DFT results

Crystal, Space group, Case, Functional, Band gap of the r2SCAN+U run from which G0W0 starts [eV]
ZnFeF4, Cmmm, start: r²SCAN+U, DFT (r2SCAN+U), 1.64